tetragonal manganese(IV) fluoride (MnF4) (space group P42/mnm) | r²SCAN+U+rVV10 | electron DOS mass m_de: 8.0 mₑ | effective density of states in the conduction band at 300 K: 5.7e+20 cm^-3 | separation between the lowest conduction band and the next one of the same spin: 0.00 eV | hole effective mass m_h*: 41 mₑ | valence-band density-of-states effective mass: 28 mₑ | 300 K effective density of valence-band states N_V: 3.7e+21 cm^-3